Simulation summary

1. berlinite (aluminum phosphate): r²SCAN D_calc 2.61 g/cm3, E_hull (compound itself excluded from the hull) -80 meV/atom, crystal binding energy relative to isolated atoms 5.92 eV per atom; vs lab value: density 2.59 g/cm³ (hexagonal, 298 K)
2. CsRb3CaCr3Br6Cl6 in P1: r2SCAN+rVV10 (remark: the magnetic order is undecided) largest atom-resolved magnetic moment 3.51 μB, volume magnetization μ_0M 0.08 T, energetic preference for ferromagnetism over the lowest-lying alternative ordering -18 meV per magnetic atom